boron diffusion in bulk face-centered cubic copper by PBEsol (remark: the same calculation in r2SCAN missed its lab check) → relative energy of substitutional B, referenced to the most stable B state there 0.09 eV, interstitial B energy relative to the most stable B site there 0.00 eV